DFT results

1. Li3TlSe3 (Pm-3m, no. 221): PET-MAD-S 1.6 (machine-learned potential) bulk modulus 38 GPa
2. (1 0 0) α-LiSiNO surface, 10.5 Å thick film: GGA-PBEsol electron affinity 2.5 eV
3. Ta2VNb3C6 (C2/m): revPBE (remark: doubtful: it includes the strain energy of another functional's geometry) energy of mixing from TaNbC2 and VNbC2 in the C2/m structure 5.338 meV/atom
4. (1 0 0) lanthanum monosilicide surface (Cmcm, no. 63), 4.6 Å thick film: GGA-PBE work function 2.9 eV
5. Hf3C2N, (001)-cut slab, thickness ≈ 14 Å, P substituted for the outermost C: GGA-PBEsol mean distance to the nearest neighbour 2.242 Å, height between the outermost atoms 12.79 Å, distance from a replaced site to the nearest atom of the rest of the film 2.439 Å
6. ordered GaSe0.625Te0.25S0.125, two-dimensional crystal: MS2 (remark: doubtful: it includes the strain energy of another functional's geometry) energy of mixing from Ga8Se5S3 and Ga8Se5Te3 as such sheets 3.049 meV/atom
7. Cs5RbO2Br2 (I4/mmm): GGA-PBE density 3.929 g/cm³, mean distance to the nearest neighbour 3.134 Å, lattice constant a 8.338 Å, lattice constant c 11.45 Å, mean distance from Rb to its 2 nearest neighbours 2.802 Å, mean distance from Cs to its 2 nearest neighbours 2.944 Å
8. ditantalum silicide (Fm-3m, no. 225), phosphorus on the silicon site, site fraction 1/8: GGA-PBE substitution energy -0.6 eV
9. Li2BaGa2 (I4/mmm), (100) surface, 9.9 Å film: GGA-PBEsol mean distance to the nearest neighbour 2.737 Å, distance between the film's outermost nuclei 8.240 Å, shortest distance between two atoms 2.474 Å
10. ZnSn2O5 (Cmcm, no. 63): GGA-PBEsol volume 13 Å³/atom
11. PbGe (F-43m, no. 216), neutral lead vacancy defect, supercell size: 32 atoms, chemical potential limit: Pb-rich: PET-OMat-S (machine-learned potential) formation energy 0.6 eV
12. H2Al2SO3, neutral S vacancy in a sheet, 32-atom cell: GGA-PBEsol (remark: doubtful) ionization energy 4.2 eV